| compound | case | method | remark | result |
|---|---|---|---|---|
| a-SiO2 with 2.1 OSi(CH3)3 and 2.1 OH per nm² | one impact of a neutral 50 eV Ar atom, incidence: normal, impact parameters: 1.65 Å (H, 1.5 Å above origin) and 0.92 Å (O, 1.2 Å below origin), slab temperature: 0 K, depth origin: topmost host atom, positive downward | r2SCAN molecular dynamics | the total energy wasn't well conserved; one trajectory, not a mean; a learned potential made the glass | E_k(slab) after 0.8 fs 0.00 eV; E_k(slab) after 5 fs 0.00 eV; E_k(slab) after 9.2 fs 0.01 eV; E_k(slab) after 13.4 fs 0.05 eV; E_k(slab) after 17.6 fs 0.29 eV; E_k(slab) after 21.9 fs 0.60 eV |
| Si(111) fully capped with H on top Si sites, 7.8 nm⁻² of which have been exchanged for F | one impact of a neutral 25 eV Ar atom, incident along the surface normal, on a trajectory passing 1.72 Å from the F atom 1.6 Å above the top and 1.72 Å from the Si atom at the top, substrate at 0 K, depth measured down from the topmost host atom, negative above it | r2SCAN molecular dynamics | one trajectory, not a mean | E_k(slab) after 39.3 fs 5.83 eV; E_k(slab) after 45.3 fs 10.71 eV; E_k(slab) after 109.6 fs 5.88 eV; E_k(slab) after 157.6 fs 6.70 eV; E_k(slab) after 205.6 fs 6.91 eV; E_k(slab) after 253.6 fs 6.00 eV |